Calculated properties

Task: estimate the PBEsol result for GaAlP2 (Pmc21).
Answer: Hill-averaged shear modulus GH 47.73 GPa and Hill-averaged Young's modulus 120.8 GPa

Q: What does SevenNet-l3i5+D3(BJ) (machine-learned potential) give for Bi2SnGeO7 (Imma)?
A: The Hill-averaged shear modulus GH is 69.02 GPa, the Hill-averaged Young's modulus is 183.6 GPa, the highest zone-center phonon frequency of the computed cell is 693.7 1/cm, the Poisson's ratio (Hill) is 0.330, the longitudinal acoustic velocity (polycrystalline average) is 5.701 km/s and the speed of sound (shear waves, polycrystal) is 2.869 km/s.

Task: estimate the MACE-MPA-0 (machine-learned potential) result for MgCd4STe4 (Cm).
Answer: Hill-averaged shear modulus GH 12.97 GPa, Hill-averaged Young's modulus 34.80 GPa, Poisson's ratio (Hill) 0.342, longitudinal acoustic velocity (polycrystalline average) 3.294 km/s, speed of sound (shear waves, polycrystal) 1.615 km/s and Debye temperature from elastic wave velocities 166.8 K

Task: estimate the PET-OMAD-S+D3(BJ) (machine-learned potential) result for Al5P4As (I-4).
Answer: Hill-averaged shear modulus GH 40.88 GPa, Hill-averaged Young's modulus 105.5 GPa, C11 129.6 GPa, C12 56.33 GPa, C13 66.27 GPa and C33 120.1 GPa